Calculations on K4AgCl5 (space group I4) with HSE yield a computed energy gap of 4.62 eV.
With MS-B86bl, we obtain for the (110) SrBaSi surface (space group F-43m) (film thickness 10.9 Å) a valence band maximum below the vacuum level of 2.43 eV.
With HSE, we obtain for the (11-20) GaMn4C2As surface (space group P-6m2) (film thickness 4.4 Å) an average DOS within approximately ±0.2 eV of the Fermi level of 0.263 states/eV per atom, a spin polarisation near the Fermi level of 7.58 % and a max. atomic spin moment ms of 3.201 μB.
With r²SCAN, we obtain for the (11-20) ZnCd2MgSe4 surface (space group P3m1) (film thickness 6.3 Å) a valence band maximum below the vacuum level of 6.16 eV.
Calculations on the (101) Cr2LaP2 surface (space group I4/mmm) (film thickness 3.6 Å) with rev-vdW-DF2 yield an electron work function of 4.42 eV.
With AM05, we obtain for the (101) PdNb2 surface (space group I4/mcm) (film thickness 7.9 Å) an average DOS within approximately ±0.2 eV of the Fermi level of 1.122 states/eV per atom.
Calculations on neutral V_As (next to 2 Ga and 2 In) in Ga3In3P4As2 (space group Pmm2) (vs. pure elements, 24 atoms/cell) with LDA (remark: doubtful: it includes the strain energy of another functional's geometry) yield a defect formation enthalpy ΔHf of 2.56 eV.
With r²SCAN, we obtain for ZnNi6Mo (space group P4/mmm) an average DOS within approximately ±0.4 eV of the Fermi level of 0.648 states/eV per atom.
With r²SCAN, we obtain for neutral V_Zr in Al2PdPtZr2 (space group P-6m2) (simulation box of 36 atoms) an average DOS within approximately ±0.4 eV of the Fermi level of 0.594 states/eV per atom.
With HSE, we obtain for Ge substituting for Cd in Cd2SnO4 (space group Pbam) (12.5% Ge) a computed largest gap near EF of 1.353 eV and a computed ε(lowest unoccupied) − ε(highest occupied) of 1.353 eV.
With r²SCAN, we obtain for Ru_Mn in Cu2Sb-type AlMnGe (1 out of 8) a ΔE_sub of -0.26 eV.
With GGA-PBEsol, we obtain for a (110)-oriented film of CuNiY (thickness ≈ 9 Å, indices referred to the ordered cell, Zn substituted for the outermost Cu) an average DOS within approximately ±0.2 eV of the Fermi level of 0.655 states/eV per atom.